La3CSn (Pm-3m): calculated and measured properties

Lattice constant a. Calculations give 5.222 Å with r2SCAN. Measurements give 5.133 Å (cubic antiperovskite).